First-principles data

According to DFT (PBEsol), CoCu$_3$ (space group P$\bar{6}$m2) has a single-crystal elastic constant C12 of 161.6 GPa, a single-crystal elastic constant C13 of 104.0 GPa, a single-crystal elastic constant C33 of 312.0 GPa, a single-crystal elastic constant C44 of 52.36 GPa, a highest spin magnetic moment among all atomic sites of 1.579 Bohr magnetons and a Poisson's ratio (Hill) of 0.338.
At the DFT (r2SCAN) level, a slab model of the (101) surface of Sr$_2$YCu$_3$O$_6$ (film thickness ~11 Å, plane indexed on the ordered lattice) shows a computed energy band gap of 0.00 eV.
According to hybrid DFT (HSE06), the Zr$_2$N$_2$Te (11$\bar{2}$0) surface (space group P6$_3$/mmc) (7.3 Å thick layer) has a computed direct gap E$_g$,dir of 1.421 eV.
According to DFT (PBEsol), Ti$_2$CrMnO$_8$ (space group Cm) has a bulk modulus K of 193 GPa.
According to r²SCAN+rVV10, Cu$_{Mn}$ in betaII-lithium manganese silicate (1 out of 4) (remark: doubtful: the moment doesn't fit the electron count, so bands are partly filled on this k-mesh) has a net spin magnetization integrated over the cell of 15.79 Bohr magnetons and a highest spin magnetic moment among all atomic sites of 4.219 Bohr magnetons.
According to HSE06+D3(BJ), Bi$_{Nb}$ (site 2 of 2) in SnNb$_2$MoS$_8$ (space group P3m1) (1 out of 6) has a highest spin magnetic moment among all atomic sites of 0.649 Bohr magnetons.
According to hybrid DFT (HSE06), Nb$_3$Rh (space group Fm$\bar{3}$m) has a density of states within about 0.2 eV of the Fermi energy of 0.484 states/eV per atom and a mean carrier speed at the Fermi energy of 4.166 10⁵ m/s.
According to hybrid DFT (HSE06), the BaMgBiH (100) surface (space group P4/nmm) (9.4 Å thick layer) has an EA of 2.01 eV.
At the HISS level, ScNbCo$_4$ (space group F$\bar{4}$3m) shows a density of states within about 0.4 eV of the Fermi energy of 0.600 states/eV per atom.
At the DFT (r2SCAN) level, the TaNi$_3$ (0001) surface (space group R$\bar{3}$m) (19.2 Å thick layer) shows a mean nearest-neighbor separation of 2.511 Å, a film thickness (nucleus to nucleus) of 17.05 Å and a separation of the closest pair of atoms of 2.476 Å.
At the DFT (r2SCAN) level, the SrAgCu (11$\bar{2}$0) surface (space group P$\bar{6}$m2) (13.4 Å thick layer) shows a WF of 3.15 eV.
At the DFT (r2SCAN) level, the iridium trifluoride (11$\bar{2}$0) surface (space group R$\bar{3}$c) (7.4 Å thick layer) shows an ionization potential (IP) of 7.16 eV.
At the TM level, v$_{Te}^{0}$ (site 2 of 2) in Hf$_3$Se$_4$Te$_2$ (space group P3m1) (pure-element reservoirs, 36-atom supercell) (remark: doubtful: it includes the strain energy of another functional's geometry) shows a formation energy of 3.37 eV.
At the HISS level, Ag$_{Ca}$ in calcium thiosilicate (space group Fddd) (1 out of 8) shows a computed maximum bandgap in the neighbourhood of the Fermi energy of 2.773 eV, a computed HOMO-LUMO gap of 1.321 eV, a net spin magnetization integrated over the cell of 1 Bohr magnetons and a highest spin magnetic moment among all atomic sites of 0.258 Bohr magnetons.
According to hybrid DFT (HSE06), v$_{Co}^{0}$ (next to 3 Ga and 6 Hf) in Hf$_3$Co$_2$Ga$_4$ (space group P3) (27-atom host supercell) has a density of states within about 0.4 eV of the Fermi energy of 0.330 states/eV per atom.
At the SOGGA level, the (11-20) surface of Ru2Ir2Co (space group R3m) (9.3 Å film) shows a WF of 4.71 eV.
According to DFT (PBEsol), Au$_{Sc}$ in zircon scandium vanadate (1 out of 6) has a substitution energy E$_{sub}$ of 11.07 eV.
At the DFT (r2SCAN) level, LaRhZn$_{11}$ (space group P$\bar{1}$) shows a density of states within about 0.4 eV of the Fermi energy of 0.347 states/eV per atom.
According to DFT (PBEsol), As substituting for Se in Zn4S3Se (space group P63mc) (1 in 6) has a computed maximum bandgap in the neighbourhood of the Fermi energy of 1.120 eV and a computed HOMO-LUMO gap of 0.000 eV.
According to DFT (PBEsol), Co$_2$Ni$_3$ (space group I4/mmm) (remark: without LO-TO splitting) has a highest phonon wavenumber at q = 0 (without LO–TO splitting) of 294 cm⁻¹.
At the hybrid DFT (HSE06) level, Te$_{S}$ in GaPSSe$_3$ (space group P1) (1 out of 6) shows a substitution energy E$_{sub}$ of 0.74 eV.
According to hybrid DFT (HSE06), Mg4HfZr3Rh4Ga4 (space group P-43m) (remark: doubtful: it includes the strain energy of another functional's geometry) has an energy of mixing ΔE$_{mix}$ (reference states: MgHfRhGa and MgZrRhGa, both in space group F$\bar{4}$3m) of -0.251 meV/atom.
According to DFT (r2SCAN), VRuO3 (space group P-1) has an atomic volume of 10.1 Å^3/atom.
According to hybrid DFT (HSE06), MgSc$_2$GeO$_6$ (space group R3) has a formation energy from the elements of -2.93 eV atom⁻¹.
At the r²SCAN+SOC level, Zn$_{Al}$ (4-fold site) in In$_4$Al$_2$N$_5$As (space group Cm) (1 out of 6) shows a density of states within about 0.4 eV of the Fermi energy of 0.036 states/eV per atom.
At the PBEsol+DMFT level, the Pr$_2$Fe$_2$O$_3$Se$_2$ (100) surface (space group I4/mmm) (3.9 Å thick layer) shows a largest persistent d-electron local moment in the paramagnet of 3.782 Bohr magnetons and a largest instantaneous d-shell magnetic moment of 3.819 Bohr magnetons.
At the hybrid DFT (HSE06) level, Zr$_4$PtSi (space group P4/mcc) shows a computed energy band gap of 0.00 eV.
According to EAM (force field), the PtAg$_2$Cu$_4$ (11$\bar{2}$0) surface (space group R3m) (4.1 Å thick layer) has a γ$_{surf}$ of 1.71 J/m².
At the DFT (PBEsol) level, a slab model of the (001) surface of Sc$_3$Ir$_2$Ga$_4$ (around 14 Å in thickness, indices relative to the ordered structure's axes, outermost Ga exchanged for Al) shows a mean nearest-neighbor separation of 2.613 Å, a z$_{max}$ − z$_{min}$ of the atomic positions of 12.33 Å and a distance from a substituted site to the nearest host atom in the film of 2.493 Å.
According to GAM, Fe$_6$CrMo$_2$Mn$_3$ (space group Immm) (remark: doubtful) has a magnetization M of 1.45 μB per atom.
According to DFT (r2SCAN), the CsKPdH$_4$ (100) surface (space group I$\bar{4}$m2) (9.1 Å thick layer) has an EA of 1.54 eV.
At the DFT (r2SCAN) level, v$_{Ni}^{0}$ (site 2 of 4) in Mg$_3$HfNi$_8$ (space group Cm) (36-atom host supercell) shows a density of states within about 0.4 eV of the Fermi energy of 0.852 states/eV per atom.